Calculated properties

crystal & symmetry & case & experimental value & theory & remark & result \\
\hline
ScMoGe & #139 & - & - & r2SCAN & - & theoretical density 6.70 g cm⁻³; E$_{compound}$ − E$_{competing}$ phases 37 meV per atom; cohesive energy (E$_{coh}$) 5.09 eV/atom; density of states at the Fermi level 0.64 per eV per atom \\
Pd6BeSb2 & P-62m & - & - & r2SCAN & - & net spin moment 0.00 μB per atom \\
Ti$_{3}$Ni$_{4}$Ga$_{2}$ & #166 & - & - & r2SCAN & - & bulk modulus K 158 GPa \\
Zn(H2PO2)2 & Pmma & - & - & r²SCAN+rVV10 & - & theoretical density 2.63 g cm⁻³; E$_{compound}$ − E$_{competing}$ phases 47 meV per atom; cohesive energy (E$_{coh}$) 3.91 eV/atom \\
Zr$_{2}$TaRu$_{5}$B$_{2}$ & #127 & - & - & r2SCAN & - & bulk modulus K 264 GPa \\
Ba$_{2}$Ni$_{2}$Hg & #65 & - & - & r2SCAN & the magnetic order is undecided & largest site-resolved magnetic moment 0.36 μ_B; saturation magnetisation μ_0M_s 0.00 T; unsigned degree of spin polarisation at E$_{F}$ 0.00 %; energy advantage of parallel spin alignment over the best alternative arrangement -1 meV per magnetic atom \\
BeCdGe$_{2}$P$_{4}$ & #121 & (001) face & - & r2SCAN & - & surface energy σ 0.97 J/m^2 \\
Y$_{3}$TaN$_{4}$ & #65 & (201) face & - & r²SCAN+rVV10 & - & surface energy σ 1.41 J/m^2 \\
V$_{5}$Si$_{3}$ & #140 & - & density = 5.33 g/cm³ (tetragonal, W5Si3 type, high-temperature phase) & PBEsol & - & theoretical density 5.56 g cm⁻³; E$_{compound}$ − E$_{competing}$ phases -69 meV per atom; density of states at the Fermi level 0.63 per eV per atom \\
CoNiSb$_{2}$ & #164 & (10$\bar{1}$0) face & - & r2SCAN & - & work function φ 4.79 eV \\
antiperovskite Ca$_{3}$SnO & #221 & Ag dopant on a Ca site & - & a hydrogen-like model (on r²SCAN's band mass) & a hydrogen-like estimate & depth ΔE of the deepest defect level from the closer of E$_{c}$ and E$_{v}$ 0.00 eV; silver acceptor ionization energy 0.00 eV \\
Y7V8MoO32 & C2 & - & - & r²SCANh & - & theoretical density 4.94 g cm⁻³; E$_{compound}$ − E$_{competing}$ phases 73 meV per atom \\